2×1-reconstructed Si(100) slab with both atoms of every dimer singly H-terminated, C atom (in C6H15O3Si; bonded to 2 H, O and C; one of 3 alike) of the adsorbed product of the step Si-H* + Si(OEt)4 → Si-Si(OEt)3* + EtOH, 0.85 nm⁻² coverage by r2SCAN+rVV10 (remark: the product may have lower forms) -> smallest bonded C–H distance 1.09 angstrom, maximum C–H bond length 1.10 angstrom, C-O bond distance 1.44 angstrom, internuclear distance of the carbon-carbon bond 1.51 angstrom, vertical offset Δz from the highest non-H atom of the pre-adsorption surface 3.0 angstrom